amorphous Sn0.3333O0.6667, C_O defect, mean of the sampled sites, Fermi energy at the valence band edge, μC from graphite, other μ from molecular O2
functional: DFT-r2SCAN
remark: the same calculation in HSE06 failed its lab check; a learned potential made the glass
formation energy (charge +2): 1.27 eV
formation energy (charge 0): 5.05 eV
formation energy (charge -2): 10.44 eV

amorphous Si0.92Mg0.08OxNy (N/(N+O) = 0.21)
functional: DFT-r2SCAN
remark: a learned potential made the glass
formation energy: -2.446 eV/atom